Calculated properties

- Ti4Cu5Ag7 in P-43m: GGA-PBEsol DOS within ~0.4 eV of EF 0.744 states/eV per atom
- Nb3AuN in R-3m, In_Au center, site fraction 1/7: r2SCAN+SOC DOS within ~0.4 eV of EF 0.731 states/eV per atom
- Zr2Ta2NbFe in C2/m: r²SCAN enthalpy of formation -0.02 eV/atom
- Fe14CoSi in Cmmm, neutral Si_Fe center (site 3 of 6), 32 atoms/cell: r2SCAN+rVV10 DOS within ~0.4 eV of EF 0.515 states/eV per atom, spin polarization near the Fermi level -31.12 %, total spin moment per cell 72.62 Bohr magnetons, max. atomic spin moment ms 2.772 Bohr magnetons
- Ir2B3 in P63/mmc: GGA-PBEsol lowest optical phonon frequency at Γ (imaginary shown as negative) 76.40 cm^-1
- WPtAl in I-4m2: r²SCAN a 4.083 Å, lattice constant c 21.94 Å
- YAsO4 in P6222: LDA (remark: doubtful: it includes the strain energy of another functional's geometry) enthalpy of formation -2.44 eV/atom
- HgS (mercury(II) sulfide) in P42/mnm: GGA-PBEsol enthalpy of formation -0.17 eV/atom [expt.: HgS (phase not stated): formation enthalpy -0.301 eV/atom (298 K)]
- Cd4S3Se in Pmmm: SOGGA11 enthalpy of formation -0.55 eV/atom
- Hf3Ti2Se9Te in P3m1, neutral Hf vacancy (site 1 of 3), 45-atom cell, from the pure elements: HSE06+D3(BJ) (remark: doubtful: it includes the strain energy of another functional's geometry) energy of formation 8.91 eV
- Th2NSbO in I-4m2, (100) slab, 12.0 Å thin film: GGA-PBEsol mean NN distance 2.473 Å, extent of the slab's atomic coordinates along the surface normal 10.04 Å, minimum distance between any two atoms 2.164 Å
- TaMoS3Se in Cm: r2SCAN+D3(BJ) a 12.38 Å, b lattice parameter 3.289 Å, lattice constant c 5.700 Å, density 6.535 g/cm^3, mean NN distance 2.444 Å, conventional unit-cell parameter β 98.36 degrees